PET-MAD corrected by r2SCAN+U, by classical dynamics predicts that PbSrRb2F6 [P21/c, no. 14] (element: F, temperature: 800, vacancies: 2) has a log₁₀ D*(F) (value or upper bound, 800 K, 2% F vacancies, MD with a DFT-corrected MLIP) of -6.12 cm²/s, a log₁₀ σ_F (ionic, 800 K, 2% of F sites vacant, MD with DFT-corrected potential, value or upper limit) of -1.64 S/cm and a F diffusion activation energy Ea (2% of F sites vacant, MD with a DFT-corrected MLIP) of 0.41 eV.